First-principles data

HfSiO4 (I41/amd) / DFT-r2SCAN / bulk modulus B0 237 GPa
Sn2O3 (R-3) / r2SCAN+rVV10 / net spin moment 0.00 Bohr magnetons per atom
W5Mn4Ru (P4/mmm), (102) surface / DFT-r2SCAN / electron work function 4.24 eV
Rh5AuGa4 (P4/mmm) / DFT-r2SCAN / net spin moment 0.00 Bohr magnetons per atom